Calculated properties

Ta₂O₅(110) (C2/c)/BaO₂(001) (I4/mmm) heterojunction by r2SCAN+rVV10 with HSE06 band edges => VBO (Ta₂O₅ − BaO₂) -0.447 eV, CBO (Ta₂O₅ − BaO₂) 0.383 eV
P-3m1 PdTe2(0001) on P-31m CaSb2O6(10-11) by r2SCAN+rVV10 with HSE06 band edges (remark: this method failed a lab check: a barrier's change between two metals on one substrate) => Schottky barrier to the conduction band 1.19 eV, Schottky barrier to the valence band 3.62 eV
Nb₂Se₃(10-1) (P2₁/m) grown on HfO₂(001) (Pbca) by r2SCAN+rVV10 => shortest nearest-neighbor distance across the interface 2.60 Å, interface dipole -0.154 eV
PrPd₂As₂ (I4/mmm, No. 139) by DFT-r2SCAN => cell volume per atom 19.3 Å³ per atom
La₂AlGe₆ (Amm2, No. 38), no spin by DFT-r2SCAN => cell volume per atom 22.7 Å³ per atom
GaAs/AlₓGa₁₋ₓAs (x = 0.375) heterostructure, coherently strained to (110)-oriented GaAs by HSE06 with spin–orbit coupling => CBO (Al₀.₃₇₅Ga₀.₆₂₅As − GaAs) 0.295 eV, VBO (GaAs − Al₀.₃₇₅Ga₀.₆₂₅As) 0.212 eV, calculated bandgap of GaAs 1.30 eV, calculated bandgap of Al₀.₃₇₅Ga₀.₆₂₅As 1.81 eV
Pt(001)–VN(001) (rock salt type) interface by r2SCAN+rVV10 => work of separation W_sep 2.59 J/m2, work of adhesion Wad (at most 2γ_metal) 2.59 J/m2, angle of contact 88.1 deg, film–substrate separation 1.88 Å
RbIO₃(11-20) (R3m)/CuGaSe₂(110) (I-42d) heterojunction, fit 2 by r2SCAN+rVV10 with HSE06 band edges => VBO (RbIO₃ − CuGaSe₂) -2.13 eV, CBO (RbIO₃ − CuGaSe₂) 0.0978 eV
Si/Ge on Ge(110) by HSE06 with spin–orbit coupling => CBO (Ge − Si) 0.447 eV, VBO (Si − Ge) -0.576 eV, calculated bandgap of Si 0.845 eV, calculated bandgap of Ge 0.716 eV; vs expt.: the interface of Si with Ge: conduction band offset = 0.05 eV (in size, (001) face, Ge deposited by CVD on (001) Si, probably not pseudomorphic, reverse-bias capacitance), valence band offset = 0.81 eV (Ge's edge is the higher, (001) face, pseudomorphic, Ge strained to cubic Si, in situ XPS)
Ni(100)/1L WSe₂ junction by r2SCAN+rVV10 => rigid work of separation 1.23 J/m2, vertical separation dz at the interface 2.23 Å, work function Φ of the contact 5.08 eV, vacuum-level shift ΔE_vac upon sheet adsorption -0.787 eV
BaPd(010) (Cmcm) grown on Au(111) (Fm-3m), fit 3 by r2SCAN+rVV10 => work of separation W_sep 1.56 J/m2, shortest nearest-neighbor distance across the interface 2.85 Å, work function of BaPd minus that of Au -3.18 eV
bilayer WAg₂Se₄ by r2SCAN+rVV10 (remark: this method failed a lab check: work of separation) => ideal work of separation 0.296 J/m2